First-principles data

1. AlNi<sub>4</sub>Y<sub>2</sub>Si<sub>3</sub> (space group P-4m2): PBEsol+DMFT highest long-lived on-site d-electron moment in the paramagnetic (PM) phase 0.090 Bohr magnetons, largest unscreened (instantaneous) d-shell local moment 1.002 Bohr magnetons, quasiparticle mass renormalisation 1.145
2. Al<sub>3</sub>Mo<sub>2</sub> (space group I4/mmm): PBEsol+DMFT highest long-lived on-site d-electron moment in the paramagnetic (PM) phase 0.096 Bohr magnetons, largest unscreened (instantaneous) d-shell local moment 1.740 Bohr magnetons, quasiparticle mass renormalisation 1.105
3. Fe<sub>2</sub>NbCa<sub>3</sub>S<sub>9</sub> (space group P-3m1), on the lattice of Sr3NbFe2S9: PBEsol+DMFT highest long-lived on-site d-electron moment in the paramagnetic (PM) phase 2.694 Bohr magnetons, largest unscreened (instantaneous) d-shell local moment 2.926 Bohr magnetons
4. AlCuAgMn (space group F-43m), +2% biaxial strain in the (001) plane: PBEsol+DMFT highest long-lived on-site d-electron moment in the paramagnetic (PM) phase 3.484 Bohr magnetons, largest unscreened (instantaneous) d-shell local moment 3.622 Bohr magnetons
5. cubic perovskite strontium ferrate(IV): PBEsol+DMFT highest long-lived on-site d-electron moment in the paramagnetic (PM) phase 3.710 Bohr magnetons, largest unscreened (instantaneous) d-shell local moment 3.877 Bohr magnetons
6. GaNbO<sub>2</sub> (space group R-3m): PBEsol+DMFT highest long-lived on-site d-electron moment in the paramagnetic (PM) phase 0.091 Bohr magnetons, largest unscreened (instantaneous) d-shell local moment 1.535 Bohr magnetons, quasiparticle mass renormalisation 1.083
7. NiCuBaF<sub>6</sub> (space group C2): PBEsol+DMFT highest long-lived on-site d-electron moment in the paramagnetic (PM) phase 1.927 Bohr magnetons, largest unscreened (instantaneous) d-shell local moment 1.945 Bohr magnetons
8. Ti<sub>6</sub>C<sub>3</sub>S<sub>2</sub> (space group C2/m), +1% biaxial strain in the (100) plane: PBEsol+DMFT highest long-lived on-site d-electron moment in the paramagnetic (PM) phase 0.096 Bohr magnetons, largest unscreened (instantaneous) d-shell local moment 1.560 Bohr magnetons, quasiparticle mass renormalisation 1.141